Calculated properties

At the rev-vdW-DF2 level, AlH(CH3) on NiAl(110) (Al/Ni termination) precovered by N,N′-dimethylacetamidinate at 3.0 per nm² (1.64 nm² cell, Me-amd: N,N'-dimethylacetamidinate) shows a d_min(Al–Ni), adsorbate Al to surface Ni of 2.37 angstrom, a shortest bond between an Al atom of the adsorbate and an Al atom of the surface of 2.72 angstrom, a d_min(H–Ni), adsorbate H to surface Ni of 1.58 angstrom, an Al–C bond distance in the adsorbate of 2.00 angstrom, a C–H bond distance in the adsorbate of 1.10 angstrom and an Al–H bond distance in the adsorbate of 1.83 angstrom.